Within LAK on r2SCAN geometries, V-substituted 3C-SiC (F-43m) at a doping level of 3.0×10²¹ atoms/cm³ (6.25% of Si lattice positions) (without spin-orbit coupling, r2SCAN cell size and shape kept as before doping, periodically spaced neutral dopants, local point group -42m) (remark: not checked against measurements; another form is close in energy, and other methods may prefer it) is found to have a first moment of the majority-spin V d-derived conduction-band level, measured from the VBM of 3.15 eV, an E_min(V d, majority spin, CB) − E_VBM of 2.17 eV, a top of the majority-spin V d level in the conduction band above the valence band edge of 4.87 eV, a majority-channel occupation of the conduction-band V d level of 0.0 % and a fraction on V of the V d level in the majority-spin conduction band of 63 %.